We ran r2SCAN on interstitial H in amorphous In-Al oxide (In:Al = 2:1) (mean over sites) (remark: a learned potential made the glass; not checked against measurements; some of its traps are shallow in r2SCAN, and may ionise in a larger cell) and found that its total energy of the O–H configuration with two electrons trapped nearby minus that of the hydride, both at charge -1 is -0.44 eV.